Simulation summary

formula, space group, system, theory, remark, m_e* [m_0]
Ag₃NbSeTe₃, "R3m, no. 160", -, vdW-DF3-opt2, -, 1.02
tristrontium aluminate, "I4/mmm, no. 139", biaxially strained by +2.4% in the (100) plane, DFT (r2SCAN), -, 0.58
ordered Mg₀.₂₅Zn₀.₇₅S₀.₇₅Te₀.₂₅, "P3m1, no. 156", "[0001], [11̄00] shear strain component = +2.25%", DFT (r2SCAN), -, 0.21
B2PAs, R3m, -, hybrid DFT (HSE06), -, 0.29
ordered LaCd₀.₅Zn₀.₅SbO, "P4̄m2, no. 115", -, hybrid DFT (HSE06), -, 0.20
SrB₂PbO₆, "R3̄, no. 148", -, DFT (PBEsol), -, 0.81
C30H12S4, P-1, -, DFT (LDA), doubtful, 2.06
cooperite (platinous sulfide), -, biaxially strained by -1.5% in the (001) plane, DFT (r2SCAN), -, 1.08